Task: estimate the r2SCAN shifted to the HSE06 gap result for K3Yb(PO4)2 (C2/m).
Answer: threshold energy for direct absorption of 1 per micrometer 4.51 eV, calculated onset–gap separation (E_onset − E_gap) 0.05 eV, threshold energy for direct absorption of 10 per micrometer 4.87 eV, α at 589 nm (direct transitions only) 0.00 per μm and limiting efficiency of a 0.5-micrometre-thick solar cell based on the direct absorption spectrum 0.0 %